{"formula": "a-SiOₓ, x = 1.5, with a single Mg interstitial", "case": "charge state 0, ground-state site in each structural model, averaged over models", "xc": "DFT (r2SCAN)", "remark": "not checked against measurements; the glass is a bond-switching model; the glass settled further in some cells", "dissolution energy relative to bulk Mg [eV]": 0.88, "solution energy referenced to the isolated Mg atom [eV]": -0.83}
{"formula": "tungsten disilicide (WSi2)", "sg": "#139", "case": "interstitial cobalt (Co(i))", "xc": "DFT (r2SCAN)", "remark": "not checked against measurements; may not be converged with the cell's size; the lone guest isn't fully relaxed", "dissolution energy of Co, referenced to bulk Co [eV]": 2.25}